Simulation summary

## clean Ru(0001) surface, surface Ru atom (bonded to 9 Ru, and to Ru of the adsorbate; level with the adsorbate-free surface's top heavy atom; one of 3 alike) beside the adsorbed product of the step RuCp2 → Ru(C5H5)* + C5H5*, adsorption density 0.99 nm⁻²
r2SCAN ΔSCF on r2SCAN+rVV10 geometries results
remark: its lab check passed, but had no case like this; the product may have lower forms
Ru 3d5/2 BE (vs. E$_{F}$, one-point calibration to experiment): 279.84 eV
Ru 3d5/2 relative binding energy (substrate line set to zero): -0.15 eV
ΔBE_initial(Ru 3d5/2) vs. substrate peak: -0.11 eV
relaxation contribution to the Ru 3d5/2 chemical shift with respect to the substrate peak: -0.04 eV